Calculated properties

polar orthorhombic (Pca21) Hf0.5Zr0.5O2 with Ti on 6.25% of the cation sites, (001) film at -1% biaxial strain, one quasi-random Hf15Zr15Ti2O64 cell, uniform polarization reversal through the tetragonal structure
functional: GGA-PBEsol
remark: not checked against measurements
ferroelectric switching barrier: 80.9 meV per formula unit
energy of the switched state referenced to the as-built state, dopants staying on the same sites: 2.2 meV per formula unit
spontaneous polarisation along c, taken as half the switched charge: 58.3 μC cm⁻²

wurtzite AlN with 33.3% In on the cation sublattice, (0001) layer, +3% biaxial strain, one quasi-random Al32In16N48 structure, lowest polarization-inversion path found with no constraint on the path, 48 formula units
functional: DFT-LDA
remark: not checked against measurements
ferroelectric switching barrier: 82.6 meV per formula unit

polar orthorhombic (Pca21) Hf0.5Zr0.5O2 with Sc on 6.25% of the cation sites and compensating vacancies on 1.56% of the O sites, (001) film at 0% biaxial strain, one quasi-random Hf15Zr15Sc2O63 cell, lowest unconstrained path found for polarization reversal in 32 formula units
functional: GGA-PBEsol
remark: not checked against measurements; the path passes a structure below both polar states
ferroelectric switching barrier: 29.9 meV per formula unit

(Mg, Si)-codoped w-AlN with Mg on 8.33% and Si on 8.33% of cation sites, unstressed, one Al40Mg4Si4N48 SQS, uniform polarity inversion across the flat-layer hexagonal state
functional: HSE06 on r2SCAN+rVV10 geometries
remark: not checked against measurements
ferroelectric switching barrier: 217.8 meV per formula unit